DFT results

[PBEsol (partly with r²SCAN force constants) + T-matrix and Boltzmann transport] α-gallium mononitride, Feᵢ defect, q = +1, 3 unpaired e⁻, directional avg., excl. free-carrier scattering (remark: the same calculation in r2SCAN missed its lab check on dopants that give free carriers; the defect's scattering is probably a little low; leaves out scattering by the defect's spin or reorientation): defect density threshold for 10% suppression of κ_ph at T = 300 K = 3.9e+18 per cm³, defect density threshold for 50% suppression of κ_ph at T = 300 K = 5.4e+19 per cm³
[r²SCAN with semicore states] amorphous In-Ga oxide (In:Ga = 2:1), In atom (bonded to 5 O at 2.10 to 2.17 Å), defect-free, quenched sample 7 (remark: such values missed their lab check, which had only other elements; a learned potential made the glass): quadrupole coupling constant C_Q of ¹¹⁵In = 246 MHz
[r2SCAN] vacant O site with 2 of the surrounding O atoms replaced by 2 N near the SiO₂/InGaZnO₄ interface (both amorphous, model 2), d_int = 1.3 Å (in a-InGaZnO₄, from interface #2) (remark: one site in one model; the glass itself may hold the carrier; the defect moves or rebonds away from this site; includes a wider rearrangement of the stack; an unsure charge correction; the same calculation in HSE06 missed its lab check): E_t − E_v (+6/+5), a-InGaZnO₄ = 0.64 eV, E_t − E_v (+5/0), a-InGaZnO₄ = 0.94 eV
[PBEsol ΔSCF on r²SCAN+rVV10 geometries] unpassivated germanium (100) in the p(2×2) tilted-dimer structure, C atom (bonded to 3 H and C; one of 4 alike) of intact adsorbed SiH3(NiPr2), adsorbed at a surface density of 0.78 × 10¹⁴ per cm² (remark: its lab check passed, but had no case like this): E_B(C 1s) (adsorbate-free surface E_vac = 0, calibrated to one experimental line) = 290.06 eV
[r2SCAN] amorphous multicomponent oxide with In, Ga and Zn cations in a mole ratio of 1:4:1, O atom (bonded to 1 In and 2 Ga; 3.22 Å from the defect) at an O vacancy (charge +2; the missing O was bonded to 3 In and 1 Ga; nearest metals In at 2.4 Å, In at 2.5 Å, In at 2.5 Å, Ga at 2.5 Å and Ga at 3.2 Å) (remark: such values missed their lab check; a learned potential made the glass; includes a lasting rearrangement of the glass): C_Q (e²qQ/h) of ¹⁷O = 6.56 MHz, electric-field-gradient (EFG) asymmetry η = 0.55
[rev-vdW-DF2] AlH(N(CH3)2)2 adsorbed on Al-terminated D023-ZrAl3(110): nearest-neighbor distance from adsorbate Al to surface Al = 2.63 Å, shortest Al–Zr bond length between adsorbate and surface = 2.79 Å, shortest N–Al bond length between adsorbate and surface = 2.08 Å, shortest H–Al bond length between adsorbate and surface = 1.78 Å, length of the longest Al-N bond within the adsorbed species = 1.97 Å, d(C–N) in the adsorbate = 1.48 Å
[transition-state theory on r²SCAN+rVV10] Si(100)-(2×1), with one H on each dimer atom, etch step (*Si)2(*SiH)SiF + HF(g) + H2O(g) → (*Si)2SiF2 + *SiH2 + H2O(g) (HF breaking the Si-Si dimer bond, with H2O as the proton's relay), 1.18 nm² cell (remark: this method missed its lab check on barriers): log10(k/s⁻¹) from the adsorbed state at 25 °C = -5.9, log10(k/s⁻¹) from the adsorbed state at 250 °C = 1.5
[LC-ωPBE-D3(BJ)/SMD//B3LYP-D4] acidic Ga–N hydrolysis (cluster: Ga(OH)F(H₂O)-NHGa(OH)₂(H₂O), model for: GaN, etchant: aq. H₃O⁺), reactants plus 3 explicit H2O, etchant conc. 1 M, hydrolysis route (remark: this method missed its lab check; the metal has fewer neighbors than in many solids, so may react far more easily than its film; the metal may hold too few waters; ωB97M-V's barriers on metals are below measured ones; forms with a further bridge, which can be much lower, were left out): Gibbs free energy barrier at 25 °C (largest rise from the reactants or any preceding minimum) = 67.8 kJ mol⁻¹, log10 of the pseudo-first-order Eyring rate constant per bond in s⁻¹ at 25 °C and 1 mol/L etchant = 0.9